1. GaBaGeH [P3m1]: r²SCAN bulk over shear modulus 1.25, longitudinal sound speed 4.31 km/s, transverse sound speed 2.69 km/s, mean sound speed 2.96 km/s, Debye temperature 318 K, minimum lattice thermal conductivity 0.70 W/(m K)
2. MoO₃ [Pc]: r²SCAN+rVV10 bulk over shear modulus 1.27, longitudinal sound speed 4.30 km/s, transverse sound speed 2.67 km/s, mean sound speed 2.94 km/s, Debye temperature 373 K, minimum lattice thermal conductivity 0.97 W/(m K) [observed: MoO3 (Pnma): Debye temperature = 340 K (calorimetric, specific heat)]
3. DyFe₃B₄O₁₂ [P3₁21]: r²SCAN+U bulk over shear modulus 2.38, longitudinal sound speed 7.40 km/s, transverse sound speed 3.84 km/s, mean sound speed 4.30 km/s, Debye temperature 596 K, minimum lattice thermal conductivity 1.8 W/(m K)
4. RuMgLa₂Sr₂O₈ [P1̄]: r²SCAN bulk over shear modulus 1.81, longitudinal sound speed 6.14 km/s, transverse sound speed 3.46 km/s, mean sound speed 3.85 km/s, Debye temperature 479 K, minimum lattice thermal conductivity 1.3 W/(m K)
5. Y3MgN [R-3c]: r²SCAN (remark: metallic, and in good metals electrons carry most of the heat) bulk over shear modulus 1.40, longitudinal sound speed 5.69 km/s, transverse sound speed 3.44 km/s, mean sound speed 3.80 km/s, Debye temperature 397 K, minimum lattice thermal conductivity 0.86 W/(m K)
6. Bi₃Ca₄Sr₂O₂ [I4/mmm]: r²SCAN+rVV10 (remark: metallic, and in good metals electrons carry most of the heat) bulk over shear modulus 2.19, longitudinal sound speed 3.70 km/s, transverse sound speed 1.98 km/s, mean sound speed 2.21 km/s, Debye temperature 219 K, minimum lattice thermal conductivity 0.47 W/(m K)
7. InZn₆La₂ [P3̄m1]: r²SCAN (remark: metallic, and in good metals electrons carry most of the heat) bulk over shear modulus 3.19, longitudinal sound speed 3.67 km/s, transverse sound speed 1.73 km/s, mean sound speed 1.94 km/s, Debye temperature 212 K, minimum lattice thermal conductivity 0.53 W/(m K)
8. Ag₃Ca₄ [R3̄m]: r²SCAN (remark: metallic, and in good metals electrons carry most of the heat) bulk over shear modulus 3.13, longitudinal sound speed 3.31 km/s, transverse sound speed 1.57 km/s, mean sound speed 1.76 km/s, Debye temperature 172 K, minimum lattice thermal conductivity 0.39 W/(m K)
9. Nb₁₀Ge₆S [P3̄1m]: r²SCAN (remark: metallic, and in good metals electrons carry most of the heat) bulk over shear modulus 1.87, longitudinal sound speed 6.29 km/s, transverse sound speed 3.52 km/s, mean sound speed 3.91 km/s, Debye temperature 458 K, minimum lattice thermal conductivity 1.1 W/(m K)
10. LaPd4Al8 [I4/mmm]: r²SCAN (remark: metallic, and in good metals electrons carry most of the heat) bulk over shear modulus 1.69, longitudinal sound speed 6.14 km/s, transverse sound speed 3.53 km/s, mean sound speed 3.92 km/s, Debye temperature 458 K, minimum lattice thermal conductivity 1.1 W/(m K)
11. InCu₄Zr [F4̄3m]: r²SCAN (remark: metallic, and in good metals electrons carry most of the heat) bulk over shear modulus 3.26, longitudinal sound speed 4.75 km/s, transverse sound speed 2.22 km/s, mean sound speed 2.50 km/s, Debye temperature 304 K, minimum lattice thermal conductivity 0.86 W/(m K)
12. PtCo₂ [Pnma]: r²SCAN (remark: metallic, and in good metals electrons carry most of the heat) bulk over shear modulus 2.28, longitudinal sound speed 5.01 km/s, transverse sound speed 2.64 km/s, mean sound speed 2.95 km/s, Debye temperature 378 K, minimum lattice thermal conductivity 1.1 W/(m K)